First-principles data

Task: estimate the r²SCAN result for the (010) surface of La2PtSi2 (C2/m) (6.4 Å film).
Answer: calculated VBM–CBM gap 0.0 eV

Task: estimate the MS-B86bl result for BaLaAl$_2$O$_6$ (No. 225).
Answer: density of states within about 0.4 eV of the Fermi energy 0.623 states/eV per atom

Task: estimate the vdW-DF-C09 result for the (101) surface of Ir4CuAl5 (P4/mmm) (8.8 Å film).
Answer: work function φ 4.0 eV

Q: What does HSE give for the Ga$_{Mg}$ defect in akimotoite (magnesium metasilicate) (1 out of 14)?
A: The lattice parameter along the a axis is 4.727 Å, the cell parameter along the c axis is 13.68 Å, the average bond length at the dopant site (6 nearest neighbors) is 2.215 Å and the ΔV/V (per-atom volumes) is 1.012 %.

Task: estimate the PET-OMat-S (machine-learned potential) result for Au$_3$Zn$_2$Cu$_6$ (No. 12).
Answer: bulk modulus B 129 GPa

Task: estimate the DFT-LDA result for the (010) facet of Rb$_2$AgTaS$_4$ (No. 70) (6.8 Å thick film) (remark: doubtful: it includes the strain energy of another functional's geometry).
Answer: surface energy 0.2 J m⁻²

Q: What does GGA-PBEsol give for the (111) facet of cubic rubidium hexaiodopalladate(IV) (6.4 Å thick film)?
A: The surface energy is 0.1 J m⁻².

In the lab, CaF2 (Fm-3m) shows a band gap of 11.92 eV.
Q: What does HSE give for CaF2 (Pnma)?
A: The calculated maximum gap around the Fermi energy is 9.833 eV and the calculated gap between the highest occupied and lowest unoccupied levels is 9.833 eV.

Q: What does GGA-PBEsol give for Ni$_4$Cu$_4$AlIn$_5$ (No. 38)?
A: The formation energy from the elements is -0.1 eV atom⁻¹.

Q: What does rMS-RPBEl give for the Sb$_{Ni}^{0}$ defect (site 1 of 2) in Ni$_6$InSb (No. 187) (24-atom simulation cell)?
A: The density of states within about 0.4 eV of the Fermi energy is 0.741 states/eV per atom.

Task: estimate the optB88-vdW result for the Ni$_{Hf}$ defect in dihafnium silicide (No. 140) (Ni doping level: 25%).
Answer: density of states within about 0.4 eV of the Fermi energy 0.703 states/eV per atom

Q: What does r²SCAN give for a neutral Pd-on-Zr antisite in ZrPd2 (I4/mmm) (27-atom cell)?
A: The density of states within about 0.4 eV of the Fermi energy is 0.495 states/eV per atom.

Task: estimate the r²SCAN result for the (110) facet of Ti$_2$CrRh (No. 123) (6.4 Å thick film).
Answer: average nearest-neighbor distance ⟨d$_{NN}$⟩ 2.601 Å, film thickness measured between the outermost atomic centers 4.401 Å and smallest interatomic separation 2.550 Å

Task: estimate the GGA-PBEsol result for the N$_{O}$ defect in NiTeO (No. 129) (N doping level: 25%).
Answer: density of states within about 0.4 eV of the Fermi energy 0.670 states/eV per atom

Q: What does SG4 give for the In$_{Ag}$ defect (4-fold site) in Ba$_2$Ag$_3$GaSn$_4$ (No. 115) (1 out of 12) (remark: doubtful: it includes the strain energy of another functional's geometry)?
A: The energy of substitution is -0.2 eV.

Task: estimate the r²SCAN result for the Hg$_{Al}$ defect (site 3 of 3) in FeCo$_6$Al$_5$ (No. 12) (1 out of 15).
Answer: density of states within about 0.4 eV of the Fermi energy 0.471 states/eV per atom, DOS spin polarization near E$_F$ 8.24 %, net magnetic moment of the simulation cell (spin only) 20.31 μ_B and highest spin moment of any atom 3.015 μ_B

Task: estimate the r²SCAN result for Mn8Si (I4/mmm).
Answer: density of states within about 0.2 eV of the Fermi energy 1.123 states/eV per atom, polycrystalline shear modulus in the Voigt-Reuss-Hill approximation 101.9 GPa, VRH Young's modulus 273.4 GPa, second-order elastic constant C$_{11}$ 445.5 GPa, second-order elastic constant C$_{12}$ 165.2 GPa and second-order elastic constant C$_{13}$ 253.5 GPa

Task: estimate the r2SCAN+rVV10 result for a neutral Ta-on-W antisite (site 2 of 2) in TaW2SnS8 (P3m1) (36-atom cell).
Answer: average outward displacement of the defect's nearest neighbors 0.029 Å and maximum host-atom displacement 0.037 Å

Q: What does r²SCAN give for the V$_{C}^{0}$ defect (site 2 of 3) in HfZrCN (No. 156) (36-atom simulation cell)?
A: The average outward displacement of the defect's nearest neighbors is 0.097 Å and the maximum host-atom displacement is 0.117 Å.

Task: estimate the r²SCAN result for a two-dimensional crystal of VPt$_3$S$_2$Se$_6$.
Answer: highest spin moment of any atom 1.293 μ_B

Q: What does r²SCAN give for the O$_{i}^{0}$ defect in Sc$_6$NbO$_{12}$ (No. 148) (38-atom supercell, referenced to the pure elements)?
A: The defect formation enthalpy ΔH$_f$ is 0.8 eV.

Task: estimate the HSE result for La$_2$AgAl$_7$ (No. 115).
Answer: density of states within about 0.4 eV of the Fermi energy 0.279 states/eV per atom

Q: What does r2SCAN+SOC give for the (100) facet of CaAu$_2$GaAl (No. 119) (4.1 Å thick film)?
A: The density of states within about 0.2 eV of the Fermi energy is 0.904 states/eV per atom.

Task: estimate the PET-OMat-S (machine-learned potential) result for the Lu$_{Y}$ defect in YSnSe$_2$O (No. 67) (1 out of 6) (remark: doubtful: it includes the strain energy of another functional's geometry).
Answer: energy of substitution 0.0 eV